Simulation summary

bare, unpassivated (110) InP, surface P atom (bonded to H and 3 In; 0.4 Å below the adsorbate-free surface's top heavy atom) beside the adsorbed product of the step MeOH → OMe* + H* (MeOH dissociates at a bond to H), at a coverage of 0.68/nm² by PBEsol ΔSCF on r2SCAN+rVV10 geometries (remark: its lab check passed, but had no case like this; the product may have lower forms) -> binding energy Eb of the phosphorus 2p3/2 level with respect to the vacuum level of the surface without adsorbates (calibrated to one measured line) 134.16 eV, XPS chemical shift of P 2p3/2 from the substrate component 0.65 eV